First-principles data

We ran HSE06 on YLaSiGeO7 (P1) (remark: doubtful: it includes the strain energy of another functional's geometry) and found that its ΔH_mix relative to YLaSi₂O₇ (C2) and YLaGe₂O₇ (C2) is 5.083 meV/atom.